Q: What does HSE06 give for Rb2CuAuCl6 (I4/mmm)?
A: The strong-absorption onset (α = 10 μm⁻¹) is 1.299 eV, the refractive index at 589 nm is 1.192, the refractive index at 193 nm is 1.632 and the absorption index k at 193 nm is 0.386.

Q: What does HSE06 give for HfTiCu (I4mm, #107) (remark: doubtful: it includes the strain energy of another functional's geometry)?
A: The formation energy per atom is -0.1 eV per atom.

Task: estimate the r2SCAN+rVV10+SOC result for a two-dimensional crystal of ZrPtSe4 (C2/m, #12) (2 layers thick).
Answer: VBM depth below vacuum 5.5 eV

Q: What does HSE06 give for the Zn(Sn) defect in Y5Sn3 (P6_3/mcm, #193) (1 in every 12 substituted)?
A: The mean density of states in a window of roughly ±0.4 eV centred on EF is 0.467 states/eV per atom.

Q: What does PBEsol give for the N(C) defect (next to 1 Hf, 2 Nb and 3 Ta) in HfTa2Nb2C5 (C2/m, #12) (1 in every 15 substituted)?
A: The mean density of states in a window of roughly ±0.4 eV centred on EF is 0.308 states/eV per atom.

Q: What does LDA give for a (001) slab of MgNiO3 (Pnma, #62) (9.7-Å-thick slab) (remark: doubtful: it includes the strain energy of another functional's geometry)?
A: The surface formation energy is 1.8 J m-2.

Q: What does LDA give for Sn substituting for Bi (site 1 of 2) in rhombohedral BaBiO3 (R-3) (1 in 6) (remark: doubtful: it includes the strain energy of another functional's geometry)?
A: The ΔE_sub is -2.0 eV.

Q: What does r2SCAN+SOC give for the Bi(Mo) defect (site 1 of 3) in Ti5Mo3N4 (Pmm2, #25) (1 in every 6 substituted)?
A: The mean density of states in a window of roughly ±0.4 eV centred on EF is 0.608 states/eV per atom.